formula	symmetry	theory	result
Mn3Co20B6	Fm-3m	r²SCAN	formation energy E_f of the most favorable swap defect between two different elements 0.04 eV
Ba4Mo3Se7	Fm-3m	HSE	theoretical minimum vertical gap between the valence and conduction bands 1.52 eV; theoretical band gap in the presence of spin-orbit coupling 1.48 eV
Ba2HfS5	P2	HSE	theoretical band gap 1.09 eV
B1 scandium antimonide(100)	-	r²SCAN+rVV10	surface energy per unit area 0.75 J/m²